- amorphous InGaZnO₄ generated with a cooling rate of 3 K/ps, O atom (bonded to 2 In and 1 Ga; 3.13 Å from the defect) at an O vacancy (charge +2; the missing O was bonded to 1 In, 1 Ga and 1 Zn; nearest metals Zn at 2.2 Å, Ga at 2.5 Å, In at 2.7 Å, Ga at 3.2 Å and In at 3.4 Å): DFT-r2SCAN (remark: such values missed their lab check; a learned potential made the glass) quadrupole coupling C_Q of ¹⁷O 5.18 MHz, field-gradient asymmetry η 0.65